| formula | symmetry | case | functional | remark | log₁₀ c_eq (dissolved N atoms per host atom, T = 100 °C) | log₁₀ c_eq (dissolved N atoms per host atom, T = 400 °C) | log₁₀ c_eq (dissolved N atoms per host atom, T = 800 °C) |
|---|---|---|---|---|---|---|---|
| W2C | P-31m | interstitial N, N takes a site of C and pushes that atom out, under 1 bar of N2, if no compound forms | PBEsol on rescaled r2SCAN geometries | not checked against measurements; the lowest interstitial has a host atom off its site, which may take a high barrier to reach; in the undisturbed crystal it would dissolve less, bind to vacancies more strongly and perhaps move faster | -12.7 | -9.0 | -7.2 |